Computed values

| crystal | theory | remark | effective work function (EWF) [eV] |
|---|---|---|---|
| largely disordered Hf₃Cr gate on Al₂O₃, with 4.5 O/nm² at the interface | DFT-r2SCAN | a learned potential made the glass; this method failed its lab check | 3.625 |
| largely disordered AlY gate on Al₂O₃, with 4.5 O/nm² at the interface | DFT-r2SCAN | a learned potential made the glass; this method failed its lab check | 2.960 |
| Sc₃Ni gate on HfO₂ | DFT-r2SCAN | a learned potential made the glass; this method failed a lab check: effective work function on HfO₂ | 3.376 |
| largely disordered Pb3Be on amorphous ZrO2 with 4.5 O/nm² between them | DFT-r2SCAN | a learned potential made the glass; this method failed its lab check | 4.542 |
| largely disordered La3Ti on amorphous Al2O3 with 4.5 O/nm² between them | DFT-r2SCAN | a learned potential made the glass; this method failed its lab check | 2.829 |
| crystalline Nb₃Tc gate on Al₂O₃, with 7 O/nm² at the interface | DFT-r2SCAN | a learned potential made the glass; this method failed its lab check | 4.586 |
| FeSi₃ gate on ZrO₂ | DFT-r2SCAN | a learned potential made the glass; this method failed a lab check: effective work function on HfO₂ | 3.944 |
| crystalline Ta₃Zr gate on ZrO₂, with 2 O/nm² at the interface | DFT-r2SCAN | a learned potential made the glass; this method failed its lab check | 3.807 |